When the sodium thallium indium chloride Na₂TlInCl₄ (P2/m) is calculated with DFT-PBEsol, the θD from the mean sound velocity is 175.7 K.
We ran DFT-PBEsol on La₆N₂SSe₃ (C2) and found that its θD from the mean sound velocity is 303.6 K.
We ran DFT-PBEsol on CuNa₄O₂RbSe (P4/mmm) and found that its θD from the mean sound velocity is 273.6 K.
We ran DFT-PBEsol on the rubidium sodium gallium iodide Rb₂NaGaI₄ (P2/m) and found that its θD from the mean sound velocity is 127.3 K.
When intermetallic Nb₃Cr (P4/mmm) is calculated with DFT-PBEsol, the θD from the mean sound velocity is 270.5 K.
We ran DFT-PBEsol on AsNaO₅Zr (C2/c) and found that its θD from the mean sound velocity is 421.0 K.
We ran DFT-PBEsol on NaK2AgO2 (I4/mmm) and found that its θD from the mean sound velocity is 286.9 K.
When the yttrium bismuth oxide Y₃BiO₇ (Cmcm) is calculated with DFT-PBEsol, the θD from the mean sound velocity is 484.6 K.